DFT results

When the Y-Ag-Zn-Al compound YAgZnAl2 [I4mm] (in the YCuZnAl2 lattice) is calculated with HSE12s, the density of electronic states g(E) within roughly 0.2 eV on either side of the Fermi level is 0.336 states/eV per atom.